First-principles data

## trigonal MoWSi₂C₄ (P3m1)
DFT-r2SCAN results
heat of formation: 0.1 eV/atom

## NpCo2 (R-3m)
DFT (LDA) results
heat of formation: 0.0 eV/atom

## triclinic Lu₃CuO₆ (lutetium copper oxide) (P1̄)
MS0 results
remark: doubtful: it includes the strain energy of another functional's geometry
heat of formation: -3.0 eV/atom

## monoclinic Mo-Ir-Co compound Mo₂Ir₃Co₃ (Pm)
AM05 results
remark: doubtful: it includes the strain energy of another functional's geometry
heat of formation: -0.2 eV/atom

## monoclinic SnPt₂MoTe₈ (tin platinum molybdenum telluride) (P2/m)
DFT (LDA) results
remark: doubtful: it includes the strain energy of another functional's geometry
heat of formation: -0.2 eV/atom

## triclinic Na₃Cu₃P₂S₈ (P1)
PET-OMat-S (machine-learned potential) results
heat of formation: -0.6 eV/atom

## PdPtZnTe6 (P312)
DFT-r2SCAN results
remark: doubtful: it includes the strain energy of another functional's geometry
heat of formation: -0.3 eV/atom

## tetragonal Cu₂SiS₄ (I4̄2m)
DFT-r2SCAN results
heat of formation: -0.4 eV/atom